First-principles data

At the PBEsol level, a neutral Se vacancy in Pb2SeTe (R-3m) (28-atom cell, from the pure elements) (remark: doubtful) shows an E_form of 2.00 eV. According to EAM (force field), the (010) surface of MgAl4 (P-1) (14.1 Å film) (remark: doubtful) has a surface energy σ of 1.00 J m-2. According to LDA, the (100) surface of Ga3SbS4 (I4/mmm) (5.5 Å film) (remark: doubtful) has a DOS near EF (about ±0.2 eV) of 0.358 states/eV per atom. According to r2SCAN, the CdHg2Te3(11-20) surface (P3m1, No. 156) (thickness t = 4.6 Å) has a mean NN distance of 2.763 Å, a film thickness measured between the outermost atomic centers of 2.838 Å and a minimum distance between any two atoms of 2.762 Å.